Calculated properties

[r²SCAN] CuAlSSe (Cc): average Cu-site bond length (4 nearest neighbors) = 2.366 Å